compound & space group & case & theory & result \\
\hline
triclinic ReMo4S5Se5 & P1, #1 & - & HSE06+D3(BJ) & density of electronic states g(E) within roughly 0.4 eV on either side of the Fermi level 0.259 states/eV per atom; spin polarization near the Fermi level 13.01 %; largest local magnetic moment (spin contribution) 0.492 μB \\
SrAuSi & P-3m1 & Ca substituting for Sr, 1 in 18 & DFT (LDA) & density of electronic states g(E) within roughly 0.4 eV on either side of the Fermi level 0.628 states/eV per atom \\
La$_5$Ag$_4$Al & #123 & Tl substituting for Al, 1 out of 4 & DFT (PBEsol) & density of electronic states g(E) within roughly 0.4 eV on either side of the Fermi level 1.011 states/eV per atom \\
SrMgPt$_2$Zn & #119 & - & r2SCAN+SOC & density of electronic states g(E) within roughly 0.4 eV on either side of the Fermi level 0.341 states/eV per atom \\